Computed values

Crystal & System & Method & Remark & Result \\
\hline
clean RuAl(110) slab & F atom (bonded to Mo, and to Al of the surface; F-Mo 2.26 Å, F-surface Al 1.81 Å; one of 2 alike) of intact adsorbed MoF6, coverage 1.00 × 10¹⁴ cm⁻² & RPBE ΔSCF on r²SCAN+rVV10 geometries & not checked against measurements; partly dissociated, with a bond stretched by over 18%; at best metastable, as a reacted form is lower & F 1s XPS chemical shift referenced to F bonded to Mo in the free MoF₆ molecule after addition of the adsorbate-free surface's work function -4.16 eV \\
V_N near the interfaces of Si₃N₄ on polar-terminated GaN & 1.2 Å into the amorphous Si3N4 from interface 1, the Ga face, (0001), of GaN against Si3N4, total charge +2, reaction: H in the N vacancy → the vacancy + H on a nearby anion & r²SCAN + transition-state theory with a kT/h prefactor & one path at one site in one model; a higher saddle may be missing; more than one step, with one saddle converged; not checked against measurements & log10 of the zero-point-energy-corrected forward reaction frequency in Hz (s⁻¹) at 125 °C -19.6; log10 of the zero-point-energy-corrected forward reaction frequency in Hz (s⁻¹) at 400 °C -6.1 \\
La-doped m-Hf₀.₇₅Zr₀.₂₅O₂ (P21/c), 12.5 cat% La, with 3.12% compensating O vacancies & σ = 0, single SQS configuration, Hf₂₁Zr₇La₄O₆₂ & r²SCAN+rVV10 & not checked against measurements & shortest pseudocubic lattice parameter 5.185 angstrom; second-longest pseudocubic lattice parameter 5.241 angstrom; longest pseudocubic axis 5.331 angstrom \\
gas-phase insertion reaction of SiH₂ with BBr₃ giving BBr₂SiH₂Br & - & r²SCAN-D4//ωB97X-D3(BJ) & - & reaction enthalpy ΔHr (298 K) -259.4 kJ mol⁻¹ \\
free pair of neutral cadmium and platinum atoms & b = 0 trajectory on the lowest electronic state found, as a function of relative translational energy & scalar-relativistic Hartree-Fock & not checked against measurements & r_min at 300 eV 0.998 angstrom; r_min at 1000 eV 0.749 angstrom; r_min at 3000 eV 0.552 angstrom \\
Si & substitutional vanadium atom, charge 0, spin 1/2, about D2d symmetry, nucleus: Si with 4 Si at 2.35 to 2.36 Å, 5.98 Å from the atom with the most spin, mean of 8 alike & r²SCAN on HSE06 geometries & the ground state is unsure; sensitive to the k-mesh & spin density integrated over the atom's Voronoi cell -0.004 electrons \\
unsupported 10-cation-layer slab model of the rutile (P42/mnm) TiO₂ (101) surface & unpassivated & PBEsol on r²SCAN+rVV10 geometries & not checked against measurements & γ_surf (mean of both faces) 1.14 J m⁻²; absolute value of the vacuum-level discontinuity across the film 0.00 eV \\
gas-phase abstraction reaction of ZrF₄ with CH₃ to give ZrF₃ and CH₃F & - & ωB97X-D3(BJ) & - & q_Zr (Hirshfeld, product 1) 0.85 e; length of the newly formed C–F bond in the second product 1.39 angstrom; C-F Mayer BO (bond formed, product 2) 0.86; Hirshfeld charge at the C center of the second product -0.01 e \\
gas-phase ion-pair formation e⁻ + TeH(NHMe) → TeH⁻ + NHMe⁺ (rearranged) + e⁻ & - & CCSD(T)//ωB97X-D3(BJ) & not checked against measurements & 0 K thermochemical limit for the reaction 5.85 eV \\
SiMe2Cl2 adsorbed on amorphous Al2O3 with 7.2 OH per nm² & coverage 0.90 per nm², reacted: split into SiC2H6Cl (on O) and Cl (unbound), 1 Si-Cl bond opened & rev-vdW-DF2//r²SCAN+rVV10 & not checked against measurements; one small patch, and a learned potential made the glass; the surface is metastable, as it has a lower form; other products may be lower & E_ads for reactive adsorption from the gas phase (negative if exothermic) -1.31 eV \\
reaction Rh(hfac)* → Rh(CF3C(O)CC(CF3)O)* + H* on Rh(211) & hfac: hexafluoroacetylacetonate & RPBE//rev-vdW-DF2 & this method puts whole depositions too far uphill & reaction energy relative to isolated adsorbed species, without coadsorbate interactions -0.02 eV \\
HCl adsorbed on fluorinated bixbyite In2O3(111), with 10.1 F per nm² & coverage 0.56 per nm², reacted: split into Cl (on In) and H (on F), 1 Cl-H bond opened & ωB97M-V//r²SCAN+rVV10 & not checked against measurements; one of several forms of this termination; other products may be lower & E_ads for reactive adsorption from the gas phase (negative if exothermic) -1.12 eV \\
(0001) face of beta-Si₃N₄ bearing 6.0 NH₂ and 6.0 NH species per square nanometre & surface N atom (bonded to 2 H and Si, and to Al of the adsorbate; donating an H bond to N; 0.1 Å above the adsorbate-free surface's top heavy atom) beside intact adsorbed Al(NMe2)3, coverage 0.67 × 10¹⁴ cm⁻² & HSE06 ΔSCF on r²SCAN+rVV10 geometries & its lab check passed, but had no case like this & binding energy Eb of the nitrogen 1s level with respect to the vacuum level of the surface without adsorbates (calibrated to one measured line) 402.99 eV; ΔEB(N 1s) relative to the substrate line 2.55 eV \\
gas-phase reaction Si(OCH3)3(CH2CH2CH3) + Si(O)(OSiH3)3 → Si(OCH3)3(CH2CH2CH2) + Si(OH)(OSiH3)3 & second reactant: a molecular model of a non-bridging oxygen, which is an Si-O radical; surface modeled: silica & transition-state theory with Eckart tunneling on ωB97M-V//ωB97X-D3(BJ) & not checked against measurements; overstated, as the saddle lies below the reactants & log10 of the fraction of collisions leading to reaction at 100 °C (high-pressure limit) -4.5; log10 of the fraction of collisions leading to reaction at 200 °C (high-pressure limit) -5.3; log10 of the fraction of collisions leading to reaction at 300 °C (high-pressure limit) -5.8; log10 of the fraction of collisions leading to reaction at 400 °C (high-pressure limit) -6.1 \\
a free-standing (001) film of 16 cation layers cut from rutile (P42/mnm) GeO2 & bare & r²SCAN+rVV10 & not checked against measurements & ECoN in cation layer 7 from the surface (mean of both sides) 6.0; ECoN in cation layer 8 from the surface (mean of both sides) 6.0 \\
pristine Cu(111) & surface Cu atom (bonded to 9 Cu, and to O of the adsorbate; 0.1 Å above the adsorbate-free surface's top heavy atom) beside intact adsorbed CF3COOH, coverage 1.14 × 10¹⁴ cm⁻² & PBEsol ΔSCF on r²SCAN+rVV10 geometries & its lab check passed, but had no case like this & EB(Cu 2p3/2) (EF = 0, calibrated to one experimental line) 932.47 eV; ΔEB(Cu 2p3/2) relative to the substrate line -0.34 eV \\
defect of charge +2 consisting of holes self-trapped as a peroxide in an amorphous oxide of indium, gallium and zinc in the atomic ratio 1:1:2 & on atoms within a few Å of an O site at the top of the valence band, originally bonded to Zn at 1.95 Å, Zn at 2.02 Å, In at 2.12 Å, In at 2.35 Å, Fermi level at the conduction band minimum, against the perfect film & HSE06 (relaxed in HSE06) & a learned potential made the glass; not checked against measurements, and a related check on crystals missed; one site in one model & E_f (q = +2) 3.95 eV \\
Ru at the coincidence interface of Mo(001) with TiN(001) & one solute atom per 0.79 nm², matched at 8:9 surface cells, rotated by 45°, TiN strained by -0.7% and -0.7% & PBEsol & the same calculation in r2SCAN missed its lab check; an idealized interface, with no sites tried inside the TiN & Rice-Wang change in cleavage work per impurity atom (negative when embrittling), impurity left on the TiN side of the cleaved interface 4.54 eV \\
dissociative ionization of gaseous Ga(NCO) to Ga + NCO⁺ + 2 e⁻ by electron impact & - & CCSD(T)//ωB97X-D3(BJ) & not checked against measurements & 0 K thermochemical limit for the reaction 16.33 eV \\
the aqueous cleavage of the Zr-N bond of Zr(OH)3-NH2 (a cluster model of the oxidised surface of a nitride of Zr) by H3PO4 & 3 further explicit waters, etchant at 1 mol/L, a path on which the metal first binds the new group & ωB97M-V/SMD//B3LYP-D4 & this method missed its lab check; includes the metal's uptake of water; the metal may hold too few waters & free energy of the product complex with respect to the isolated reactants at 25 °C -163.1 kJ mol⁻¹ \\
gaseous Ti(SMe)4⁺ & doublet, rearranged, cation of: tetrakis(methanethiolato)titanium & ωB97X-D3(BJ) & - & q_Hirshfeld(Ti) 0.32 e; Hirshfeld spin population on the Ti atom -0.06 \\
a free-standing (111) film of 5 cation layers cut from polar orthorhombic (Pca21) Hf0.5Zr0.5O2 & polar axis c, Hf and Zr in alternate planes, with 4 × (O added as a peroxide) on each face per 45 Å² cell & LDA on r²SCAN+rVV10 geometries & not checked against measurements; includes the effect of the field from its faces' net charge & surface excess energy per unit area relative to the parent crystal and gaseous O₂ at 0 K, averaged over both sides 1.673 J m⁻²; total energy referenced to the bulk monoclinic (P21/c) crystal and isolated O₂ molecules at T = 0 K 517.2 meV per cation; surface peroxide formation energy E_f per extra O atom (bare slab reference, O₂ reservoir, negative if favorable) 0.058 eV \\
Ge & F interstitial defect, -1 charge state, excluding phonon scattering by free carriers & HSE06 (partly with r²SCAN force constants) + T-matrix and Boltzmann transport & the same calculation in r2SCAN missed its lab check on dopants that give free carriers & lattice contribution to the thermal conductivity at 300 K with 1 × 10¹⁷ defects per cm³ 66.5 W/(m K); lattice thermal conductivity (LTC) with 1 × 10^18 defects/cm^3 at T = 300 K 66.2 W/(m K); lattice thermal conductivity at 300 K for a defect concentration of 1 × 10¹⁹ cm⁻³ 64.2 W/(m K); κL at 300 K with 1 × 10²⁰ defects/cm³ 54.3 W/(m K); phonon thermal conductivity at 300 K and a defect density of 1 × 10²¹ cm⁻³ 34.3 W/(m K) \\
free pair of neutral bromine and barium atoms & spin-polarized (unrestricted), lowest state found & scalar-relativistic Hartree-Fock & unlike r2SCAN's & Nα − Nβ at R = 0.6 Å 7; Nα − Nβ at R = 0.7 Å 3; Nα − Nβ at R = 1 Å 3; Nα − Nβ at R = 1.1 Å 3 \\